Calculated properties

## NdLaBr4 [C2/m]
LDA results
remark: doubtful
density of states within about 0.2 eV of the Fermi level: 1.988 states/eV per atom
spin polarisation near the Fermi level: 83.04 %

## Zr3CN2 (010) surface [Immm], film thickness 9.2 Å
LDA results
density of states within about 0.2 eV of the Fermi level: 0.237 states/eV per atom

## rock-salt TaC (110) surface, film thickness 11.0 Å
r2SCAN results
density of states within about 0.2 eV of the Fermi level: 0.342 states/eV per atom

## RuCuAl4 [P4/nmm], (100) surface, 4.1 Å film
PBE results
density of states within about 0.2 eV of the Fermi level: 0.604 states/eV per atom

## RuNi3 (100) surface [Pmmn], film thickness 8.2 Å
PBE results
density of states within about 0.2 eV of the Fermi level: 1.706 states/eV per atom

## TiP-type HfAs (11-20) surface, film thickness 3.8 Å
PBEsol results
density of states within about 0.2 eV of the Fermi level: 0.526 states/eV per atom

## TaW (010) surface [Cmmm], film thickness 9.3 Å
PBE results
density of states within about 0.2 eV of the Fermi level: 0.808 states/eV per atom

## gamma-TiCu (001) surface, film thickness 11.7 Å
LDA results
density of states within about 0.2 eV of the Fermi level: 1.097 states/eV per atom

## NiPt (11-20) surface [R-3m], film thickness 8.0 Å
PBEsol results
density of states within about 0.2 eV of the Fermi level: 1.685 states/eV per atom
spin polarisation near the Fermi level: -57.54 %
largest spin moment on one atom: 0.896 μB

## SrLaCuO4 (100) surface [I4mm], film thickness 9.5 Å
r2SCAN results
density of states within about 0.2 eV of the Fermi level: 0.272 states/eV per atom

## NbN, (11-20)-oriented film, around 9 Å in thickness
PBE results
density of states within about 0.2 eV of the Fermi level: 0.574 states/eV per atom

## Sn4C3Ge [R3m]
r2SCAN results
density of states within about 0.2 eV of the Fermi level: 0.159 states/eV per atom

## BaHfZn2 (110) surface [P4/mmm], film thickness 7.5 Å
PBE results
density of states within about 0.2 eV of the Fermi level: 1.011 states/eV per atom

## Al2Cu (001) surface [P2/m], film thickness 19.7 Å
LDA results
density of states within about 0.2 eV of the Fermi level: 0.341 states/eV per atom

## WSi2, (001)-oriented film, thickness of about 8 Å, with substitution of the outermost Si by Ge
LDA results
density of states within about 0.2 eV of the Fermi level: 0.574 states/eV per atom

## Pt2Ga3 [P-3m1], (0001) surface, 20.9 Å film
PBEsol results
density of states within about 0.2 eV of the Fermi level: 0.227 states/eV per atom

## 1T-NiTe2 (10-11) surface, film thickness 11.1 Å
MS2 results
density of states within about 0.2 eV of the Fermi level: 0.459 states/eV per atom

## Ta2Si, (101)-oriented film, thickness of about 10 Å, with substitution of the outermost Si by Ni
PBEsol results
density of states within about 0.2 eV of the Fermi level: 1.018 states/eV per atom

## Ni2AsBi (11-20) surface [P-6m2], film thickness 7.6 Å
PBE results
density of states within about 0.2 eV of the Fermi level: 0.637 states/eV per atom

## TaNbC2 [P-6m2], (11-20) surface, 6.1 Å film
RPBE results
density of states within about 0.2 eV of the Fermi level: 0.409 states/eV per atom

## ordered PtGe0.5Si0.5, (100)-oriented film, roughly 7 angstroms thick, using the ordered phase's crystallographic axes, outermost germanium atoms replaced by titanium
LDA results
density of states within about 0.2 eV of the Fermi level: 0.432 states/eV per atom

## MnCoS2 (10-10) surface [P-3m1], film thickness 8.5 Å
PBE results
density of states within about 0.2 eV of the Fermi level: 0.630 states/eV per atom
spin polarisation near the Fermi level: 22.14 %
largest spin moment on one atom: 2.711 μB

## Cu2Zn (001) surface [Cmcm], film thickness 7.4 Å
PBEsol results
remark: doubtful
density of states within about 0.2 eV of the Fermi level: 0.299 states/eV per atom

## TiVGeSi3 (100) surface [C2], film thickness 4.2 Å
WC results
density of states within about 0.2 eV of the Fermi level: 0.599 states/eV per atom

## trigonal IrTe2, 2D form, thickness of 3 layers
PBE+D3(BJ) results
density of states within about 0.2 eV of the Fermi level: 0.667 states/eV per atom

## rock-salt LaSb (001) surface [Fm-3m], film thickness 19.4 Å
PBEsol results
density of states within about 0.2 eV of the Fermi level: 0.122 states/eV per atom

## L10 CoPt (110) surface [P4/mmm], film thickness 5.6 Å
PBE results
density of states within about 0.2 eV of the Fermi level: 1.549 states/eV per atom
spin polarisation near the Fermi level: -67.91 %
largest spin moment on one atom: 2.041 μB

## TiNbGe4 (110) surface [F222], film thickness 8.6 Å
LDA results
density of states within about 0.2 eV of the Fermi level: 0.688 states/eV per atom

## FeCo, (110)-oriented film, around 10 Å in thickness
r2SCAN results
density of states within about 0.2 eV of the Fermi level: 0.416 states/eV per atom
spin polarisation near the Fermi level: -40.01 %
largest spin moment on one atom: 3.070 μB

## ordered W0.2Mo0.8 (100) surface [C2/m], film thickness 6.5 Å
PBE results
density of states within about 0.2 eV of the Fermi level: 1.075 states/eV per atom

## SrCaN [P2/m], (110) surface, 9.5 Å film
r2SCAN results
density of states within about 0.2 eV of the Fermi level: 0.415 states/eV per atom

## AlB2, (11-20)-oriented film, around 8 Å in thickness
LDA results
density of states within about 0.2 eV of the Fermi level: 0.176 states/eV per atom